1. Sc₂Te₃ (scandium sesquitelluride) [Fddd, No. 70], scandium diffusion via vacancies, ion charge: 3, path: the easiest: r²SCAN+rVV10 on a learned potential's paths diffusion energy barrier 1.26 eV
2. CdZnSe₂ [Cm, No. 8], selenium on the cadmium site, 2a (0, 0, 0): r²SCAN+rVV10 with HSE06 band edges number of unpaired electrons (q = +2) 0.00, number of unpaired electrons (q = +1) 1, number of unpaired electrons (q = 0) 0.00, number of unpaired electrons (q = -1) 1, number of unpaired electrons (q = -2) 0.00
3. Sr₃Si₀.₁₂₅Ge₀.₈₇₅O [Pnma, No. 62], disordered solid solution: HSE06 hybrid DFT calculated band gap with SOC 0.67 eV, calculated bowing parameter b of the energy gap 0.11 eV
4. ZnGa₂S₄ (zinc gallium sulfide) [P4̄2m, No. 111], nitrogen dopant on a sulfur site: r²SCAN with HSE06 band edges (0/-) charge transition level above the VBM 1.34 eV, (0/-) charge transition level below the CBM 1.84 eV